crystal  system  method  remark  result
polar orthorhombic (Pca21) HfO2 with Sc on 6.25% of the cation sites and compensating vacancies on 1.56% of the O sites  (001) film at +2% biaxial strain, one quasi-random Hf30Sc2O63 cell  GGA-PBEsol  not checked against measurements  mean static permittivity (at fixed strain) 24.6; static permittivity normal to the film (at fixed strain) 24.6; mean optical permittivity 5.09; static permittivity along the long axis a (at fixed strain) 21.3; static permittivity along b (at fixed strain) 27.7; static permittivity along the polar axis c (at fixed strain) 24.6
monoclinic (P21/c) HfO2 with Al on 12.5% of the cation sites and compensating vacancies on 3.12% of the O sites, with the dopants filling adjacent cation planes in turn, normal to the polar phase's b axis  stress-free, Hf28Al4O62 cell  GGA-PBEsol  -  mean static permittivity (at fixed strain) 17.3; lowest principal static permittivity (at fixed strain) 15.0; middle principal static permittivity (at fixed strain) 17.9; highest principal static permittivity (at fixed strain) 19.0
Hf$_{0.5}$Zr$_{0.5}$O$_{2}$ in the tetragonal P42/nmc structure with Yb replacing 18.8% of the cations, charge-balanced by vacancies on 4.69% of the O sites  no applied stress, one SQS realization with cell contents Hf$_{13}$Zr$_{13}$Yb$_{6}$O$_{61}$  r2SCAN+rVV10  this method missed its lab check; nearer to cubic than to tetragonal  mean static permittivity (at fixed strain) 31.3; lowest principal static permittivity (at fixed strain) 27.0; middle principal static permittivity (at fixed strain) 29.6; highest principal static permittivity (at fixed strain) 37.2
polar orthorhombic (Pca21) HfO2 with In on 6.25% of the cation sites and compensating vacancies on 1.56% of the O sites  (001) film at -2% biaxial strain, one quasi-random Hf30In2O63 cell  GGA-PBEsol  not checked against measurements  mean static permittivity (at fixed strain) 20.6; static permittivity normal to the film (at fixed strain) 21.8; mean optical permittivity 5.11; static permittivity along the long axis a (at fixed strain) 18.2; static permittivity along b (at fixed strain) 21.6; static permittivity along the polar axis c (at fixed strain) 21.8
tetragonal (P42/nmc) ZrO2 with Gd on 6.25% of the cation sites and compensating vacancies on 1.56% of the O sites  clamped to the polar phase's (001) plane at +2% biaxial strain, in its own lowest orientation, one quasi-random Zr30Gd2O63 cell  r²SCAN  the same calculation in r2SCAN+rVV10 missed its lab check; the tetragonal cell is distorted, and is tetragonal only on average; functionals disagree widely  mean static permittivity (at fixed strain) 32.3; static permittivity normal to the film (at fixed strain, with its fourfold axis in the film's plane) 32.6; lowest principal static permittivity (at fixed strain) 18.6; middle principal static permittivity (at fixed strain) 31.6; highest principal static permittivity (at fixed strain) 46.7
Ruddlesden-Popper phase Ba$_{3}$Ti$_{2}$O$_{7}$  (001) film at +2% biaxial strain, space group Fmm2, the ideal Ruddlesden-Popper cell's axes a ≤ b, single domain at 0 K and fixed strain  GGA-PBEsol  the same calculation in r2SCAN+rVV10 missed its lab check; the cell is polar, so this may be a frozen ferroelectric's response  mean static permittivity 31.4; static permittivity normal to the film 24.3; static permittivity along a 35.0; static permittivity along b 35.0; static permittivity along c 24.3
Ge-substituted Pca2₁ ZrO$_{2}$, 6.25% of cation sites  (001) film, 0% biaxial strain, one Zr$_{30}$Ge$_{2}$O$_{64}$ SQS  GGA-PBEsol  not checked against measurements  mean static permittivity (at fixed strain) 27.8; static permittivity normal to the film (at fixed strain) 31.4; mean optical permittivity 5.46; static permittivity along the long axis a (at fixed strain) 21.6; static permittivity along b (at fixed strain) 30.5; static permittivity along the polar axis c (at fixed strain) 31.4
perovskite CaTiO$_{3}$:Y,Al (1 Y_Ca + 1 Al_Ti per 8 f.u.)  single quasirandom supercell, lattice fixed at its zero-stress parameters, P1 symmetry, a ≤ b ≤ c in pseudocubic notation, single-domain state at 0 K  DFT-LDA  the same calculation in r2SCAN+rVV10 missed its lab check; the cell is polar, so this may be a frozen ferroelectric's response; r2SCAN+rVV10 overestimates undoped CaTiO3's permittivity  mean static permittivity 95.8; static permittivity along a 94.3; static permittivity along b 109; static permittivity along c 84.0
monoclinic P21/c ZrO$_{2}$ co-doped with Sc (3.12%) and Ta (3.12%) on the cation sublattice  no applied stress, one SQS realization with cell contents Zr$_{30}$ScTaO$_{64}$  GGA-PBEsol  -  mean static permittivity (at fixed strain) 20.8; lowest principal static permittivity (at fixed strain) 16.9; middle principal static permittivity (at fixed strain) 21.7; highest principal static permittivity (at fixed strain) 23.7
LaAlO$_{3}$ (perovskite)  film orientation: (111), biaxial strain: 0%, SG: C2/c, axes: pseudocubic a ≤ b ≤ c, T: 0 K, single domain, constant strain  GGA-PBEsol  not checked against measurements  mean static permittivity 26.9; static permittivity normal to the film 25.4; static permittivity along a 26.3; static permittivity along b 27.2; static permittivity along c 27.2
ZrO$_{2}$ in the monoclinic P21/c phase, V substituting on 12.5% of cation sites and N on 6.25% of anion sites  no applied stress, one SQS realization with cell contents Zr$_{28}$V$_{4}$O$_{60}$N$_{4}$  GGA-PBEsol  -  mean static permittivity (at fixed strain) 22.4; lowest principal static permittivity (at fixed strain) 18.1; middle principal static permittivity (at fixed strain) 24.3; highest principal static permittivity (at fixed strain) 24.8
Sc-substituted polar orthorhombic Hf$_{0.5}$Zr$_{0.5}$O$_{2}$ with Sc on 6.25% of cation sites and 1.56% of the O sites vacant to compensate it  (111) film, -2% biaxial strain, one Hf$_{15}$Zr$_{15}$Sc$_{2}$O$_{63}$ SQS  r²SCAN  not checked against measurements  mean static permittivity (at fixed strain) 22.2; static permittivity normal to the film (at fixed strain) 23.0; mean optical permittivity 4.84; static permittivity along the long axis a (at fixed strain) 19.3; static permittivity along b (at fixed strain) 23.1; static permittivity along the polar axis c (at fixed strain) 24.2